orthorhombic La1 Ni1 in No. 63
functional: DFT-r2SCAN
reflectance at a wavelength of 450 nm: 53 %
reflectance at a wavelength of 550 nm: 58 %
reflectance at a wavelength of 633 nm: 59 %
reflectance at a wavelength of 650 nm: 59 %

triclinic Cs1 H3 O6 P2 in No. 2
functional: DFT-r2SCAN
electron occupation of the 2p subshell per oxygen atom: 5.0
mean energy of the filled oxygen 2p states measured from the valence band edge: -3.09 eV

Li4RhSnO6 in C2
functional: r2SCAN shifted to the HSE06 gap
long-wavelength refractive index: 2.24
high-frequency dielectric constant: 5.04
refractive index n (λ = 589 nm): 2.76
Δn (long-wavelength limit): 0.436
birefringence Δn at 589 nm: 2.959
direct optical absorption onset E_onset at 1 μm⁻¹: 1.87 eV

tetragonal Fe1 Mn1 Zn4 in No. 123
functional: DFT-r2SCAN
magnetic moment on the manganese atom: 3.76 Bohr magnetons
magnetic moment on the iron atom: 2.88 Bohr magnetons

hexagonal Al5 Pd1 Y3 in No. 189
functional: DFT-r2SCAN
average atomic basin volume of yttrium from Bader analysis: 16.5 Å^3
average atomic basin volume of palladium from Bader analysis: 29.9 Å^3
average atomic basin volume of aluminum from Bader analysis: 21.2 Å^3

monoclinic Br4 Ru1 in No. 10
functional: r2SCAN+rVV10
ΔE_hull: 0.0 meV/atom
E_coh: 2.89 eV atom⁻¹
ρ: 5.15 g/cc

hexagonal P4 Ru6 Y1 in No. 187
functional: DFT-r2SCAN
remark: metallic, and in good metals electrons carry most of the heat
Wiedemann–Franz electronic thermal conductivity at 300 K: 19 W m⁻¹ K⁻¹
B/G ratio: 2.18
longitudinal acoustic velocity: 6.71 km s⁻¹
transverse speed of sound: 3.58 km s⁻¹
Debye sound velocity vD: 4.00 km s⁻¹
T_Debye: 495 K
minimum lattice thermal conductivity: 1.3 W m⁻¹ K⁻¹

CuGaAl6 in P4/mmm
functional: DFT-r2SCAN
unscreened free-carrier plasma energy ħω_p: 10.26 eV
smallest principal Drude plasma energy ħω_p: 9.92 eV
lowest plasmon frequency: 15.53 eV
localised surface plasmon Q factor (−ε1/ε2) for 633 nm light: 1.1
solar-weighted absorptance of an optically thick sample: 12 %
luminous transmittance of a 10 nm thick film: 9 %

triclinic Au1 F6 Pd1 in No. 2
functional: DFT-r2SCAN
electron occupation of the 4d subshell per palladium atom: 7.6
mean energy of the filled palladium 4d states measured from the valence band edge: -3.93 eV
electron occupation of the 5d subshell per gold atom: 9.1
mean energy of the filled gold 5d states measured from the valence band edge: -2.35 eV
electron occupation of the 2p subshell per fluorine atom: 5.5
mean energy of the filled fluorine 2p states measured from the valence band edge: -3.83 eV

tetragonal Cu1 Ga2 Pt9 in No. 123
functional: DFT-r2SCAN
principal EFG component Vzz at the Ga site: -0.14 ×10²¹ V/m²
asymmetry parameter η of the Ga EFG tensor: 0.00
magnitude of e²qQ/h at the Ga site: 0.567 MHz
highest NQR transition frequency for Ga: 0.283 MHz

LiMgPdSn-type MnFeNiGa
functional: DFT-r2SCAN
electron occupation of the 3d subshell per manganese atom: 5.7
DOS-weighted average of E − EF over occupied Mn 3d states: -2.60 eV
electron occupation of the 3d subshell per iron atom: 6.9
DOS-weighted average of E − EF over occupied Fe 3d states: -2.11 eV
electron occupation of the 3d subshell per nickel atom: 8.9
DOS-weighted average of E − EF over occupied Ni 3d states: -2.18 eV

tetragonal Hf1 Mo1 Ta2 in No. 123
functional: DFT-r2SCAN
NN Ta–Mo separation: 2.76 Å
NN Hf–Ta separation: 3.01 Å